Compound  Symmetry  System  Functional  Nearest-neighbor Ge–O distance (3 O atoms) [Å]  Ge–O bond-stretching force constant (3 nearest O neighbours) [eV/Å²]  Ge–O distance (4th to 6th nearest O atoms) [Å]  Bond-stretching force constant k between Ge and its 4th through 6th closest O atoms [eV/Å²]
ZnInGaO4  R3m  Ge on In's site, ordered model, charge +1  DFT (r2SCAN)  1.95  4.0  1.97  3.1